First-principles data

Q: What does r²SCAN give for BaPdAuGaSn (space group P4/nmm)?
A: The worst-axis ρ_0λ is 60.5 ×10⁻¹⁶ Ω m².